Computed values

Li3 Pb1 (space group Fm$\bar{3}$m, cubic) | PBE | crystallographic density D$_{x}$: 5.037 g cm⁻³ | average nearest-neighbor distance: 2.901 Å | lattice parameter a: 6.700 Å | avg. NN distance at the Pb site (8 neighbors): 2.901 Å [experimental value: density = 5.06 g/cm³ (β-Li3Bi type, X-ray density, X-ray diffraction), a = 6.687 Å (β-Li3Bi type, X-ray diffraction)]
TiMo (space group R-3m) | r2SCAN | crystallographic density D$_{x}$: 7.373 g cm⁻³ | average nearest-neighbor distance: 2.683 Å | lattice parameter a: 3.034 Å | unit-cell parameter c: 12.19 Å | shortest interatomic distance involving Mo: 2.683 Å
Au1 O3 S1 (space group P2$_{1}$/m, monoclinic) | PBE+D3(BJ) | crystallographic density D$_{x}$: 6.564 g cm⁻³ | average nearest-neighbor distance: 1.676 Å | lattice parameter a: 5.434 Å | b-axis length: 6.577 Å | unit-cell parameter c: 7.851 Å | average distance from the Au site to the atoms in its nearest-neighbour shell: 2.207 Å
ScSb3Se2Te4 (space group Pm) | PBE+D3(BJ) | crystallographic density D$_{x}$: 6.182 g cm⁻³ | average nearest-neighbor distance: 2.869 Å | lattice parameter a: 7.216 Å | b-axis length: 4.132 Å | unit-cell parameter c: 10.02 Å | lattice angle β of the conventional cell: 104.2 °
Al1 Mn3 (space group Pm$\bar{3}$n, cubic) | PBEsol | crystallographic density D$_{x}$: 7.125 g cm⁻³ | average nearest-neighbor distance: 2.302 Å | lattice parameter a: 4.471 Å | avg. NN distance at the Mn site (14 neighbors): 2.598 Å
ordered Mg$_{0.5}$Zn$_{0.5}$O (space group R$\bar{3}$m, rhombohedral) | r2SCAN | crystallographic density D$_{x}$: 5.315 g cm⁻³ | average nearest-neighbor distance: 2.109 Å
Co1 Mn1 (space group P$\bar{3}$m1, trigonal) | PBEsol | crystallographic density D$_{x}$: 9.280 g cm⁻³ | average nearest-neighbor distance: 2.409 Å | lattice parameter a: 2.451 Å | unit-cell parameter c: 7.836 Å | avg. NN distance at the Mn site (12 neighbors): 2.430 Å
Ag1 Al2 Cu1 Ni2 (space group Amm2, orthorhombic) | PBEsol | crystallographic density D$_{x}$: 6.380 g cm⁻³ | average nearest-neighbor distance: 2.416 Å | lattice parameter a: 4.015 Å | b-axis length: 5.201 Å | unit-cell parameter c: 8.543 Å | average distance from the Al site to the atoms in its nearest-neighbour shell: 2.541 Å
ordered Sc$_{0.5}$In$_{0.5}$N (space group P3m1, trigonal) | PBE | crystallographic density D$_{x}$: 5.150 g cm⁻³ | average nearest-neighbor distance: 2.128 Å | lattice parameter a: 3.576 Å | unit-cell parameter c: 10.93 Å | avg. NN distance at the In site (4 neighbors): 2.180 Å
Hf2 N4 Ta1 Zr1 (space group Cmmm, orthorhombic) | PBEsol | crystallographic density D$_{x}$: 12.67 g cm⁻³ | average nearest-neighbor distance: 2.221 Å | lattice parameter a: 6.341 Å | b-axis length: 8.959 Å | unit-cell parameter c: 3.163 Å | avg. NN distance at the Ta site (6 neighbors): 2.203 Å
TlGaSSe (space group P-6m2) | rVV10 | crystallographic density D$_{x}$: 5.886 g cm⁻³ | average nearest-neighbor distance: 2.590 Å | lattice parameter a: 3.924 Å | unit-cell parameter c: 16.30 Å | avg. NN distance at the Tl site (4 neighbors): 2.763 Å
rock-salt iron mononitride | PBE (remark: not the ground state; doubtful) | crystallographic density D$_{x}$: 7.029 g cm⁻³ | average nearest-neighbor distance: 2.021 Å | lattice parameter a: 4.042 Å | avg. NN distance at the Fe site (6 neighbors): 2.021 Å
mercury telluride (HgTe) (space group P6$_{3}$/mmc, hexagonal) | r2SCAN | crystallographic density D$_{x}$: 7.470 g cm⁻³ | average nearest-neighbor distance: 2.779 Å | shortest interatomic distance involving Hg: 2.779 Å [experimental value: HgTe (coloradoite, F-43m): density = 8.09 g/cm³ (calculated from X-ray cell)]
C6 Nb3 Si2 Ta1 (space group P3m1, trigonal) | r2SCAN | crystallographic density D$_{x}$: 6.304 g cm⁻³ | average nearest-neighbor distance: 1.995 Å | lattice parameter a: 3.278 Å | unit-cell parameter c: 16.64 Å | avg. NN distance at the Ta site (4 neighbors): 2.076 Å
NbNiAl2 (space group I4/mmm) | PBE | crystallographic density D$_{x}$: 5.819 g cm⁻³ | average nearest-neighbor distance: 2.675 Å | lattice parameter a: 4.488 Å | unit-cell parameter c: 5.825 Å | avg. NN distance at the Nb site (8 neighbors): 2.675 Å
Al4 S2 Se1 Te1 (space group P3m1, trigonal) | PBE+D3(BJ) | crystallographic density D$_{x}$: 3.241 g cm⁻³ | average nearest-neighbor distance: 2.438 Å | lattice parameter a: 3.723 Å | avg. NN distance at the Al site (4 neighbors): 2.472 Å
copper(I) bromide (CuBr) (space group Fm$\bar{3}$m, cubic) | r2SCAN | crystallographic density D$_{x}$: 6.216 g cm⁻³ | average nearest-neighbor distance: 2.676 Å | lattice parameter a: 5.352 Å | avg. NN distance at the Cu site (6 neighbors): 2.676 Å [experimental value: CuBr (zincblende, F-43m): density = 5.169 g/cm³ (single crystal, 300 K, X-ray density)]
bismuth arsenide (BiAs) (space group F$\bar{4}$3m, cubic) | PBEsol | crystallographic density D$_{x}$: 6.549 g cm⁻³ | average nearest-neighbor distance: 2.859 Å | lattice parameter a: 6.603 Å | shortest interatomic distance involving Bi: 2.859 Å
calcium titanate (CaTiO$_{3}$) (space group Amm2, orthorhombic) | r2SCAN | crystallographic density D$_{x}$: 3.893 g cm⁻³ | average nearest-neighbor distance: 1.972 Å | lattice parameter a: 3.835 Å | b-axis length: 5.448 Å | unit-cell parameter c: 5.551 Å | shortest interatomic distance involving Ti: 1.842 Å [experimental value: CaTiO3 (Pnma): density = 4 g/cm³]
Ge1 Mo1 Si1 (space group I4mm, tetragonal) | PBEsol | crystallographic density D$_{x}$: 7.742 g cm⁻³ | average nearest-neighbor distance: 2.617 Å | lattice parameter a: 3.246 Å | unit-cell parameter c: 8.008 Å | avg. NN distance at the Mo site (10 neighbors): 2.653 Å
ordered Ge$_{0.125}$Si$_{0.875}$ (space group P$\bar{4}$3m, cubic) | PBEsol | crystallographic density D$_{x}$: 2.734 g cm⁻³ | average nearest-neighbor distance: 2.364 Å | lattice parameter a: 5.469 Å | shortest interatomic distance involving Si: 2.359 Å
ordered Sn$_{0.4}$Ge$_{0.6}$S (space group C2/m, monoclinic) | PBE | crystallographic density D$_{x}$: 4.629 g cm⁻³ | average nearest-neighbor distance: 2.676 Å | lattice parameter a: 13.27 Å | b-axis length: 3.952 Å | unit-cell parameter c: 9.652 Å | lattice angle β of the conventional cell: 119.3 °
ZnSiO3 (space group Ibam), started as C2/c | PBE | crystallographic density D$_{x}$: 3.268 g cm⁻³ | average nearest-neighbor distance: 1.700 Å | lattice parameter a: 9.453 Å | b-axis length: 11.01 Å | unit-cell parameter c: 5.526 Å | shortest interatomic distance involving Zn: 1.959 Å [experimental value: ZnSiO3 (amorphous): density = 3.86 g/cm³ (glass)]
ordered Ta$_{0.2}$Nb$_{0.8}$ (space group Fmmm, orthorhombic) | PBE | crystallographic density D$_{x}$: 10.12 g cm⁻³ | average nearest-neighbor distance: 2.863 Å | lattice parameter a: 3.309 Å | b-axis length: 4.691 Å | unit-cell parameter c: 23.36 Å | avg. NN distance at the Nb site (8 neighbors): 2.867 Å
YF3 (space group Pm-3m), started as R32 | PBEsol | crystallographic density D$_{x}$: 2.983 g cm⁻³ | average nearest-neighbor distance: 2.165 Å | lattice parameter a: 4.331 Å | shortest interatomic distance involving Y: 2.165 Å [experimental value: YF3 (orthorhombic YF3 type, Pnma): density = 5.069 g/cm³ (X-ray density, X-ray diffraction)]
Bi2Te3 (space group Pnma) | PBE | crystallographic density D$_{x}$: 7.056 g cm⁻³ | average nearest-neighbor distance: 3.002 Å | lattice parameter a: 14.00 Å | b-axis length: 4.400 Å | unit-cell parameter c: 12.23 Å | average distance from the Te site to the atoms in its nearest-neighbour shell: 3.189 Å [experimental value: Bi2Te3 (R-3m): density = 7.5 g/cm³ (solid at its melting point)]
Ca1 Fe1 La1 O6 Ti1 (space group F$\bar{4}$3m, cubic) | r2SCAN | crystallographic density D$_{x}$: 5.333 g cm⁻³ | average nearest-neighbor distance: 2.096 Å | lattice parameter a: 7.784 Å | avg. NN distance at the Ca site (12 neighbors): 2.752 Å
MgHg2S3 (space group Pmn21) | PBEsol | crystallographic density D$_{x}$: 5.905 g cm⁻³ | average nearest-neighbor distance: 2.493 Å | lattice parameter a: 4.122 Å | b-axis length: 12.27 Å | unit-cell parameter c: 5.802 Å | avg. NN distance at the Hg site (4 neighbors): 2.545 Å
gallium phosphide (GaP) (space group P4/mmm, tetragonal) | PBE | crystallographic density D$_{x}$: 5.027 g cm⁻³ | average nearest-neighbor distance: 2.787 Å | lattice parameter a: 3.163 Å | unit-cell parameter c: 3.325 Å | avg. NN distance at the P site (12 neighbors): 2.912 Å [experimental value: GaP (zinc blende, F-43m): density = 4.138 g/cm³]
ordered ZnS$_{0.8}$Te$_{0.2}$ (space group I$\bar{4}$m2, tetragonal) | PBEsol | crystallographic density D$_{x}$: 4.641 g cm⁻³ | average nearest-neighbor distance: 2.364 Å | lattice parameter a: 3.906 Å | unit-cell parameter c: 27.33 Å | avg. NN distance at the Zn site (4 neighbors): 2.387 Å
bcc potassium | PBEsol | crystallographic density D$_{x}$: 0.916 g cm⁻³ | average nearest-neighbor distance: 4.516 Å | lattice parameter a: 5.215 Å | avg. NN distance at the K site (8 neighbors): 4.516 Å [experimental value: density = 862 kg/m³, or 0.862 g/cm³ (293 K), a = 5.321 Å (bcc, 293 K)]
ordered GaP$_{0.25}$As$_{0.75}$ (space group Fmm2, orthorhombic) | PBEsol | crystallographic density D$_{x}$: 5.048 g cm⁻³ | average nearest-neighbor distance: 2.398 Å